Computed values

Al2Co (space group P2/m, No. 10) | RPBE | mean density of states in a window of roughly ±0.2 eV centred on EF: 0.545 states/eV per atom
CrAu3 (space group Pm-3m), (111) surface, 9.3 Å film | PBEsol (remark: doubtful) | mean density of states in a window of roughly ±0.2 eV centred on EF: 0.676 states/eV per atom
CdSnTe2 (space group R-3m, No. 166), (11-20) surface plane, film thickness 8.7 Å | LDA | mean density of states in a window of roughly ±0.2 eV centred on EF: 0.132 states/eV per atom
β-zirconium monosilicide, (001) surface plane, film thickness 9.4 Å | PBE (remark: doubtful) | mean density of states in a window of roughly ±0.2 eV centred on EF: 0.322 states/eV per atom
SnAu2Te3 (space group Imm2, No. 44) | PBEsol | mean density of states in a window of roughly ±0.2 eV centred on EF: 0.249 states/eV per atom
Ru2TaTi (space group P4/mmm, No. 123), (110) surface plane, film thickness 6.6 Å | PBEsol | mean density of states in a window of roughly ±0.2 eV centred on EF: 0.790 states/eV per atom
AlMn2Y2Sb (space group Amm2, No. 38), (010) surface plane, film thickness 3.9 Å | PBEsol | mean density of states in a window of roughly ±0.2 eV centred on EF: 0.897 states/eV per atom | spin polarisation of the electronic states near the Fermi level: -25.89 % | largest local spin magnetic moment μ_spin: 3.316 μ_B
ordered HfS0.5Se0.5Te (space group Cm, No. 8), 2D sheet, 4L | PBE+D3(BJ) | mean density of states in a window of roughly ±0.2 eV centred on EF: 0.161 states/eV per atom
ordered W0.5Mo1.5N (space group Imm2, No. 44), (100) surface plane, film thickness 4.2 Å | PBE | mean density of states in a window of roughly ±0.2 eV centred on EF: 0.909 states/eV per atom
rock-salt ScSb (space group Fm-3m) | PBE | mean density of states in a window of roughly ±0.2 eV centred on EF: 0.183 states/eV per atom | average band velocity magnitude at EF: 6.590 10⁵ m/s
HfCoNiSi2 (space group I-4m2), (100) surface, 3.7 Å film | PBEsol | mean density of states in a window of roughly ±0.2 eV centred on EF: 0.624 states/eV per atom
elemental silver, (111) surface plane, film thickness 12.0 Å | AM05 | mean density of states in a window of roughly ±0.2 eV centred on EF: 0.295 states/eV per atom